amorphous WO3 with 4.1 OH per nm² (a model of tungsten's native oxide), carrying the product of O-H* + Mo(MeCp)(CO)2(NO) → O-Mo(CO)2(NO)* + MeCpH, reaction Mo(CO)2(NO)* + H2 → MoH(CO)2(NO)* + H* (with that H on an atom that held the fragment), 1.46 nm² supercell / optB88-vdW//r2SCAN+rVV10 (remark: not checked against measurements; a lower path may exist; one patch of a glass that a learned potential made; the path was followed in a higher electronic state; the precursor's own reaction is doubtful) / E$_{TS}$ relative to the separated reactants 1.21 eV
Cu$_2$O(100) with 5.6 μ-OH per square nanometre (modelling native copper oxide) carrying the O-MoF$_5$* from O-H* + MoF$_6$ → O-MoF$_5$* + HF, reaction MoF5* + H2 → MoHF4* + HF, in-plane cell area 1.43 nm², pressure of the gas 10 Pa / transition-state theory on r2SCAN+rVV10 (remark: not checked against measurements; a lower path may exist; a spin crossing wasn't calculated; the precursor's own reaction is doubtful; the saddle covers only part of the step) / Arrhenius activation energy E$_a$ with the adsorbed state as initial state, T = 250 °C 1.14 eV / log10 of the first-order pre-exponential factor for reaction of the adsorbed species in s⁻¹ at 250 °C 10.8 / log10(k/s⁻¹) from the adsorbed state at 250 °C -0.2 / log10 of the reverse rate constant in s⁻¹ at 250 °C 11.1 / log10 of the reactive sticking coefficient at 250 °C -15.2
amorphous SiO$_2$ film surface with an areal OH density of 4.1/nm², reaction Ru(tmm)(CO)3 → Ru(tmm)(CO)2* + CO (Ru(tmm)(CO)3 = tricarbonyl(trimethylenemethane)ruthenium) at a full inhibitor layer of phenylphosphonic acid (bound by PhPO3H2 + OH* → PC6H6O3* + H2O; 3.4 per nm²), less one molecule per cell,, 1.45 nm² supercell / HSE06-D3(BJ)//r2SCAN+rVV10 (remark: not checked against measurements; a higher saddle may lie on the way; from a constrained structure, not a true saddle; one patch of a glass that a learned potential made; the constraint may raise the top; the slab has a lower form) / E$_{TS}$ relative to the separated reactants 2.48 eV / barrier height measured from the adsorbed state 3.35 eV / TS energy on the inhibited surface relative to that on the uninhibited surface, each at its best site 1.54 eV
pristine NiAl(110), (cyclopentadienyl)tris(dimethylamido)hafnium adsorbed, 0.92 nm² supercell / transition-state theory on rev-vdW-DF2//r2SCAN+rVV10 (remark: not checked against measurements; crowded by its periodic images) / Arrhenius E$_{des}$ for intact molecular desorption at 250 °C 1.09 eV / log10 of the molecular desorption rate constant in s⁻¹ at 150 °C 10.2 / log10 of the molecular desorption rate constant in s⁻¹ at 250 °C 12.7
W(110) with a (2×1) overlayer of 0.5 ML O in threefold hollow sites, reaction Mo(CO)6 → Mo(CO)5* + CO*, in-plane cell area 1.13 nm², pressure of the gas 10 Pa / transition-state theory on rev-vdW-DF2//r2SCAN+rVV10 (remark: this method missed its lab check on sticking probabilities; a bond of the adsorbed molecule is much longer than in the gas) / Arrhenius activation energy E$_a$ with the adsorbed state as initial state, T = 250 °C 0.28 eV / log10(k/s⁻¹) from the adsorbed state at 250 °C 9.6 / log10 of the forward rate per site in s⁻¹ at 250 °C, ignoring the reverse reaction 1.4
bare Ru(0001), reaction C8H20NSi* → CH2* + C7H18NSi* at a full inhibitor layer of (tert-butyl)(dimethylamino)dimethylsilane (bound by SiMe2(tBu)(NMe2) → SiC8H20N* + ½ H2; 1.9 per nm²), 1.57 nm² cell / transition-state theory on rev-vdW-DF2//r2SCAN+rVV10 (remark: r2SCAN+rVV10 missed its lab check on layers' densities and losses; other bonds change too; with estimated vibrations) / Arrhenius activation energy E$_a$,f of the forward step, T = 250 °C 0.49 eV / log10 of the forward rate constant in s⁻¹ at 250 °C 8.3 / log10 of the forward rate per site in s⁻¹ at 250 °C, ignoring the reverse reaction 8.3
θ-TaN(0001), with a full layer of NH in the places of the next N, aniline adsorbed, 0.89 nm² cell / transition-state theory on optB88-vdW//r2SCAN+rVV10 (remark: not checked against measurements; a structure isn't fully relaxed; its electronic state is in doubt) / Arrhenius E$_{des}$ for intact molecular desorption at 250 °C 0.56 eV / log10 of the molecular desorption rate constant in s⁻¹ at 150 °C 9.7 / log10 of the molecular desorption rate constant in s⁻¹ at 250 °C 11.0 / log10 of the molecular desorption rate constant in s⁻¹ at 350 °C 11.9 / log10 of the molecular desorption rate constant in s⁻¹ at 450 °C 12.5
pristine TiN(100), MoO2Cl2 adsorbed on a full inhibitor layer of butanoic acid (bound by nPrCOOH → C4H7O2* + ½ H2; 5.6 per nm²), less one molecule per cell,, 1.78 nm² supercell / transition-state theory on r2SCAN+rVV10 (remark: not checked against measurements; it binds more strongly between the inhibitors; the adsorbed precursor is ionized, so this holds only at about one per cell; with estimated vibrations) / Arrhenius E$_{des}$ for intact molecular desorption at 400 °C 0.65 eV / log10 of the desorption prefactor of the molecularly adsorbed species in s⁻¹ at 400 °C 16.4 / log10 of the molecular desorption rate constant in s⁻¹ at 250 °C 10.2 / log10 of the molecular desorption rate constant in s⁻¹ at 400 °C 11.6 / log10 of the molecular desorption rate constant in s⁻¹ at 550 °C 12.5
native cobalt oxide, modelled as wurtzite CoO(0001) with 5.7 bridging OH/nm², reaction [C2H5O]* + Hf(NMe2)4 → NMe2* + [C2H5O]Hf(NMe2)3 (Hf(NMe2)4 = tetrakis(dimethylamido)hafnium) at a full inhibitor layer of ethanol (bound by EtOH + OH* → C2H5O* + H2O; 5.7 per nm²), in-plane cell area 1.40 nm², pressure of the gas 10 Pa / transition-state theory on HSE06-D3(BJ)//r2SCAN+rVV10 (remark: not checked against measurements; an unconfirmed saddle; other bonds change too; with estimated vibrations) / log10(net TOF / s⁻¹) at 150 °C, without competing reactions -23.1 / log10(net TOF / s⁻¹) at 250 °C, without competing reactions -19.8 / log10(net TOF / s⁻¹) at 350 °C, without competing reactions -17.4
bare Si-Co-Si-terminated CoSi$_2$(111) surface, tricarbonyl(trimethylenemethane)ruthenium adsorbed on a full inhibitor layer of aniline (bound by aniline → C6H6N* + H*; 3.6 per nm²), 1.10 nm² supercell / transition-state theory on r2SCAN+rVV10 (remark: not checked against measurements; with estimated vibrations) / Arrhenius E$_{des}$ for intact molecular desorption at 250 °C 0.52 eV / log10 of the desorption prefactor of the molecularly adsorbed species in s⁻¹ at 250 °C 17.6 / log10 of the molecular desorption rate constant in s⁻¹ at 150 °C 11.4 / log10 of the molecular desorption rate constant in s⁻¹ at 250 °C 12.6
Cu (111), bare, (ethylcyclopentadienyl)(pyrrolyl)ruthenium adsorbed on a full inhibitor layer of butanethiol (bound by BuSH → C4H9S* + ½ H2; 6.1 per nm²), less one molecule per cell,, in-plane cell area 1.48 nm², pressure of the gas 10 Pa / transition-state theory on optB88-vdW//r2SCAN+rVV10 (remark: not checked against measurements; with estimated vibrations) / lg θ$_{eq}$ for molecular adsorption at 250 °C, with no reactions considered -6.6
clean (001) surface of C54-TiSi$_2$, reaction MoO2Cl2 → MoO2Cl* + Cl* at a full inhibitor layer of butylphosphonic acid (bound by BuPO3H2 → PC4H10O3* + H*; 3.8 per nm²), less one molecule per cell,, 1.57 nm² supercell / optB88-vdW//r2SCAN+rVV10 (remark: not checked against measurements; the slab has a lower form) / energy of the adsorbed products relative to the separated reactants -3.34 eV
Ge(100)-(2×1):H with one H per dimer atom, reaction Ge-H* + Hf(NMe2)4 → Ge-Hf(NMe2)3* + HNMe2 (Hf(NMe2)4 = tetrakis(dimethylamido)hafnium), 1.28 nm² supercell / r2SCAN+rVV10 (remark: not checked against measurements) / energy of the adsorbed products relative to the separated reactants -0.89 eV / energy of the separated products relative to the separated reactants -0.49 eV / by-product desorption energy 0.40 eV
bare a-HfO$_2$, reaction [C6H6N]* + Ru(tmm)(CO)3 → [C6H6N]Ru(tmm)(CO)2* + CO (Ru(tmm)(CO)3 = tricarbonyl(trimethylenemethane)ruthenium) at a full inhibitor layer of aniline (bound by aniline → C6H6N* + H*; 1.7 per nm²), 1.19 nm² supercell / ωB97M-V//r2SCAN+rVV10 (remark: not checked against measurements; an unconfirmed saddle; one patch of a glass that a learned potential made) / E$_{TS}$ relative to the separated reactants 1.26 eV / barrier height measured from the adsorbed state 2.10 eV
amorphous Al$_2$O$_3$ surface with an OH density of 7.2 nm⁻² and chemisorbed O-Mo(PhEt)(PhEt·H)* formed when Mo(PhEt)2 reacts at O-H* with H transferred to one ethylbenzene ligand, reaction Mo(PhEt)(PhEt·H)* + H2 → MoH(PhEt)* + PhEt·H2, in-plane cell area 2.22 nm², pressure of the gas 10 Pa / transition-state theory on HSE06-D3(BJ)//r2SCAN+rVV10 (remark: not checked against measurements; a lower path may exist; a spin crossing wasn't calculated; a structure isn't fully relaxed; an unconfirmed saddle; its electronic state is in doubt; one patch of a glass that a learned potential made; the saddle may be that of another motion; the slab has a lower form; with estimated vibrations) / log10(net TOF / s⁻¹) at 150 °C, without competing reactions -12.9 / log10(net TOF / s⁻¹) at 250 °C, without competing reactions -8.9 / log10(net TOF / s⁻¹) at 350 °C, without competing reactions -6.5 / log10(net TOF / s⁻¹) at 450 °C, without competing reactions -4.9
hydroxyl-covered wurtzite ZnO(0001) (bridging OH coverage 5.6 nm⁻²), reaction HfCl4 → HfCl3* + Cl* at a full inhibitor layer of (dimethylamino)trimethylsilane (bound by SiMe3(NMe2) + H* → SiC3H9* + C2H7N; 2.8 per nm²), 1.44 nm² supercell / rev-vdW-DF2//r2SCAN+rVV10 (remark: not checked against measurements; a product has no bond to the surface, and might desorb; a surface atom is drawn up, over an unknown barrier; the polar slab has an unscreened field) / energy of the adsorbed products relative to the separated reactants -0.49 eV
Si(110), with one H on each top Si atom, reaction Si-H* + HfCl4 → Si-HfCl3* + HCl, 1.25 nm² cell / HSE06-D3(BJ)//r2SCAN+rVV10 (remark: not checked against measurements) / energy of the adsorbed products relative to the separated reactants 1.08 eV / energy of the separated products relative to the separated reactants 1.30 eV / by-product desorption energy 0.22 eV
amorphous MoO$_3$ with an OH density of 4.1 nm⁻², as a model of native Mo oxide, reaction Mo(MeCp)(CO)2(NO) → Mo(CO)2(NO)* + MeCp* (Mo(MeCp)(CO)2(NO) = dicarbonyl(methylcyclopentadienyl)(nitrosyl)molybdenum), 1.46 nm² supercell / rev-vdW-DF2//r2SCAN+rVV10 (remark: r2SCAN+rVV10 missed its lab check on barriers; a lower path may exist; a structure isn't fully relaxed; one patch of a glass that a learned potential made; the saddle may be that of another motion) / barrier height measured from the adsorbed state 2.27 eV / E$_{TS}$ relative to the separated reactants 1.33 eV
Mo (110), bare, reaction InCp → C5H4In* + H* (by C-H scission; InCp = (cyclopentadienyl)indium) at a full inhibitor layer of butanethiol (bound by BuSH → C4H9S* + ½ H2; 5.9 per nm²), 1.54 nm² supercell / optB88-vdW//r2SCAN+rVV10 (remark: not checked against measurements; the inhibitors move aside, over an unknown barrier) / energy of the adsorbed products relative to the separated reactants 1.62 eV
pristine TiC(100), RuO4 adsorbed, 1.21 nm² supercell / optB88-vdW//r2SCAN+rVV10 (remark: not checked against measurements; a structure isn't fully relaxed) / E$_{ads}$ of the molecule (negative = bound) -4.13 eV
(2×1)-reconstructed Si$_{0.5}$Ge$_{0.5}$(100) with each dimer atom capped by one Cl, reaction Cl* + SiH3Cl → H* + SiH2Cl2, in-plane cell area 1.22 nm², pressure of the gas 10 Pa / transition-state theory on rev-vdW-DF2//r2SCAN+rVV10 (remark: this method missed its lab check on sticking probabilities; one random arrangement of the alloy) / log10(net TOF / s⁻¹) at 150 °C, without competing reactions -13.9 / log10(net TOF / s⁻¹) at 250 °C, without competing reactions -11.2 / log10(net TOF / s⁻¹) at 350 °C, without competing reactions -9.3 / log10(net TOF / s⁻¹) at 450 °C, without competing reactions -7.9
2×1 reconstruction of Ge(100) saturated with one H per dimer atom, compared against amorphous SiO$_2$ carrying 4.1 OH per nm², initial uptake of tricarbonyl(trimethylenemethane)ruthenium with no inhibitor, P$_{prec}$ = 10 Pa / transition-state theory on rev-vdW-DF2//r2SCAN+rVV10 (no better than guessing on published processes) (remark: this method missed its lab check on sticking probabilities; first steps on ideal surfaces, not a film's selectivity; one patch of a glass that a learned potential made; the reference surface relaxed to a lower form; the slab has a lower form; this approach missed its lab check on selectivity) / log10 of the uptake rate on H-terminated Ge normalized to that on SiO$_2$ at 150 °C -6.2
non-crystalline Si$_3$N$_4$ with 4.3 surface NH$_2$ and 4.3 surface NH per square nanometer, reaction [C8H17O3P]H* + HfCl4 → [C8H17O3P]HfCl3* + HCl at a full inhibitor layer of octylphosphonic acid (bound by OctPO3H2 + NH2* → PC8H18O3* + NH3; 4.3 per nm²), less one molecule per cell,, 1.16 nm² supercell / rev-vdW-DF2//r2SCAN+rVV10 (remark: not checked against measurements; from a constrained structure, not a true saddle; its edge-sharing tetrahedra may be unusually reactive; one patch of a glass that a learned potential made; the reference layer relaxed to a lower form; the slab has a lower form; the top may be a constrained point on the way into the layer) / E$_{TS}$ relative to the separated reactants -0.05 eV